1. BaSrCaFeO5 in Imm2: DFT-r2SCAN density of electronic states g(E) within roughly 0.2 eV on either side of the Fermi level 0.287 states/eV per atom, spin polarization near the Fermi level 99.90 %, largest local spin magnetic moment μ_spin 3.365 μ_B
2. hexagonal Au1 O2 Y1 in No. 194: rSCAN density of electronic states g(E) within roughly 0.2 eV on either side of the Fermi level 0.112 states/eV per atom
3. ZrHfMo in I4mm: r²SCAN-L density of electronic states g(E) within roughly 0.2 eV on either side of the Fermi level 1.499 states/eV per atom, average v_F 3.021 10⁵ m/s
4. orthorhombic Ni5 Zr1 in No. 65, in the unit cell of TiNi5: SCAN density of electronic states g(E) within roughly 0.2 eV on either side of the Fermi level 0.887 states/eV per atom
5. trigonal Mo1 S1 Se3 Ti1 in No. 156: rVV10 density of electronic states g(E) within roughly 0.2 eV on either side of the Fermi level 0.382 states/eV per atom
6. orthorhombic Au4 In1 Sc1 in No. 65: DFT-HSE06 density of electronic states g(E) within roughly 0.2 eV on either side of the Fermi level 0.264 states/eV per atom
7. rhombohedral Al1 In1 P1 Sb1 in No. 160: PBEsol+D3+SOC density of electronic states g(E) within roughly 0.2 eV on either side of the Fermi level 0.068 states/eV per atom
8. trigonal Ge3 Pb4 Si1 in No. 156, -1.5% (10-10) biaxial strain: AM05 density of electronic states g(E) within roughly 0.2 eV on either side of the Fermi level 0.154 states/eV per atom, strain-induced change in total energy 3.804 meV atom⁻¹, average in-plane stress (σ_xx + σ_yy)/2 (tensile > 0) -1.289 GPa
9. CoRuAg in I4mm: TPSS density of electronic states g(E) within roughly 0.2 eV on either side of the Fermi level 1.145 states/eV per atom, average v_F 2.875 10⁵ m/s, spin polarization near the Fermi level -2.81 %, largest local spin magnetic moment μ_spin 1.127 μ_B
10. hexagonal Au1 Lu1 Si1 in No. 194, in the unit cell of LaAuSi: DFT-HSE06 density of electronic states g(E) within roughly 0.2 eV on either side of the Fermi level 0.387 states/eV per atom
11. trigonal In1 Sb1 Sn1 in No. 156, -1.5% [0001] uniaxial strain: WC density of electronic states g(E) within roughly 0.2 eV on either side of the Fermi level 0.404 states/eV per atom
12. monoclinic As2 In1 Zn1 in No. 10: DFT-PBEsol density of electronic states g(E) within roughly 0.2 eV on either side of the Fermi level 0.377 states/eV per atom, average v_F 8.413 10⁵ m/s, intraband plasma frequency ω_p (isotropic average) 6.773 eV, product of resistivity and electron mean free path, averaged over directions 11.22 10⁻¹⁶ Ω m²